DFT results

crystal	case	functional	remark	zero-phonon energy for electron capture at a centre of charge +3 [eV]	relaxation energy E_rel (electron capture, initial charge +3) [eV]	average phonon energy for electron capture in charge state +3 [meV]	lower bound on the Huang–Rhys factor S for electron capture in charge state +3	classical activation energy for non-radiative electron capture by a centre of charge +3 [eV]	free-to-bound emission linewidth at 300 K (electron capture in charge state +3) [eV]
fluorite CaF₂	Wᵢ	r2SCAN with HSE06 band edges	a lower state may be missing; an unsure finite-size correction	4.99	1.34	55	24.5	2.48	0.72